1. orthorhombic ordered Ti0.5Zr0.5GeSi (space group F222): r2SCAN meta-GGA cell length a 5.049 Å, cell parameter along the b axis 8.673 Å, cell length c 8.873 Å, crystal density 5.821 g/cm3, avg. NN distance r_NN 2.637 Å, mean separation ⟨d⟩ between zirconium and its 10 closest neighbors 2.813 Å
2. monoclinic Sc5AlN6(100) slab (space group C2/m), 20.1 Å thick film: DFT (PBE) ionization potential 3.35 eV